Ti3SnC (P4/mbm), (100) surface, 11.8 Å film by LDA (remark: doubtful: it includes the strain energy of another functional's geometry) -> E<sub>surf</sub> 2.3 J/m^2
Bi3SbS6 (Cmc21), (110) surface, 8.5 Å film by N12 (remark: doubtful: it includes the strain energy of another functional's geometry) -> E<sub>surf</sub> 0.1 J/m^2